compound  symmetry  functional  remark  ΔH_f [eV per atom]
ZnAuCuGeS₄  I4̄  DFT (LDA)  -  -0.5
MoInO₄F  C2/m  DFT (PBEsol)  -  -2.0
Zn₃Cd₂Se₅  R3m  rSCAN  doubtful: it includes the strain energy of another functional's geometry  -0.8
SrLi₂O₂  P3̄m1  DFT (r2SCAN)  -  -2.4
AlInB₂N₄  Pmm2  PBEsol+D3  doubtful: it includes the strain energy of another functional's geometry  -0.6
GaMg₇  Fm3̄m  PBEsol+D3  -  0.0
Sn₂TiS₄Se₂  P3̄m1  PET-OMat-S (machine-learned potential)  doubtful: it includes the strain energy of another functional's geometry  -0.6
Nb3Ir  Pm-3n  DFT (r2SCAN)  -  -0.5
Ta₂SrBaO₆  P4/mmm  hybrid DFT (HSE06)  -  -2.9
Mg₅SSe₄  R3m  PET-OMat-S (machine-learned potential)  -  -1.3
AgV₂  Fmmm  PET-MAD-S 1.6 (machine-learned potential)  -  0.2
RuMn₅  Cmmm  SevenNet-0 (machine-learned potential)  doubtful: it relaxed to a cell whose proportions differ from the given one's by over 8%  -0.1
Si₃Sn  Pm3̄m  DFT (LDA)  -  0.6
Mg₂CaBa₃  P4/mmm  DFT (r2SCAN)  -  0.0
AcCsSSe  R3m  DFT (r2SCAN)  -  -2.1
Cd₅Mg₂Se₇  R3m  SCAN+rVV10  doubtful: it includes the strain energy of another functional's geometry  -0.9
W₃Te₅S  Cm  r²SCAN+rVV10  -  -0.2
In₃SbSeS  Cmcm  PET-OMAD-S (machine-learned potential)  -  -0.3
RuLaRa₂O₆  Fm3̄m  DFT (r2SCAN)  not the ground state  -2.6
HfIn₃Sc₃Se₈  R3̄m  DFT (PBEsol)  -  -1.2
AlAgSiS₄  I4̄  DFT (r2SCAN)  -  -0.9
Co₂Mn₂YLaP₄  C222  DFT (LDA)  -  -1.1
Al₄Hf₃B₂  R32  RPA@r²SCAN  -  -0.2
ZrSc₂Mg₂  I4/mmm  DFT (LDA)  doubtful: it includes the strain energy of another functional's geometry  0.0
CaLaPd2As2  P-3m1  WC  doubtful: it includes the strain energy of another functional's geometry  -1.1
TiZr₂S₂Se₄  C2/m  r²SCAN+D3(BJ)  -  -1.6
AlGa₅InAs₇  R3m  DFT (PBEsol)  -  -0.3
ZrSn3Te8  P2/m  OFR2  doubtful: it includes the strain energy of another functional's geometry  -0.3
NaKCs₂OI₂  Immm  DFT (LDA)  doubtful: it includes the strain energy of another functional's geometry  -1.6
Bi₂Au₃Na₂Cs  R3̄m  DFT (PBEsol)  doubtful: it relaxed to a cell whose proportions differ from the given one's by over 8%  -0.3
LiMgHgSb  F-43m  DFT (r2SCAN)  -  -0.4
Ir₃Rb₂CsO₆  Cm  MACE-MPA-0 (machine-learned potential)  -  -0.9